Simulation summary

r2SCAN predicts that Pb2ZrTiO6 [P4mm] (remark: doubtful) has an electron effective mass of 1.05 m_e.